Computed values

WC run on cubic Cu3HfS4 in P-43m (remark: doubtful: the average over energy may be far from the value at the Fermi level itself, and can even change the other way) finished: density of electronic states g(E) within roughly 0.2 eV on either side of the Fermi level = 1.012 states/eV per atom
HSE12 run on rhombohedral GaZr2P in R-3m finished: density of electronic states g(E) within roughly 0.2 eV on either side of the Fermi level = 0.196 states/eV per atom, average electron speed at the Fermi level = 4.688 10⁵ m/s
LDA (VWN) run on LaPdSi in P-6m2 finished: density of electronic states g(E) within roughly 0.2 eV on either side of the Fermi level = 0.784 states/eV per atom, average electron speed at the Fermi level = 3.666 10⁵ m/s
vdW-DF-cx run on tetragonal ordered Hf0.5Zr0.5VSi in I4mm, fixed HfZrNb2Si2 cell finished: density of electronic states g(E) within roughly 0.2 eV on either side of the Fermi level = 0.625 states/eV per atom
WC run on PtAg3 in Pm-3m finished: density of electronic states g(E) within roughly 0.2 eV on either side of the Fermi level = 0.334 states/eV per atom, average electron speed at the Fermi level = 8.596 10⁵ m/s
vdW-DF2 run on rhombohedral GaCuPtLa in R3m finished: density of electronic states g(E) within roughly 0.2 eV on either side of the Fermi level = 0.622 states/eV per atom, average electron speed at the Fermi level = 4.827 10⁵ m/s
r2SCAN+SOC run on tetragonal FeCrTa2 in P4/mmm finished: density of electronic states g(E) within roughly 0.2 eV on either side of the Fermi level = 0.627 states/eV per atom, largest single-site spin moment (m_max) = 1.470 Bohr magnetons, highest atom-resolved orbital moment m_L in absolute value = 0.049 Bohr magnetons
DFT (LDA) run on Nb2VB4 in Immm finished: density of electronic states g(E) within roughly 0.2 eV on either side of the Fermi level = 0.384 states/eV per atom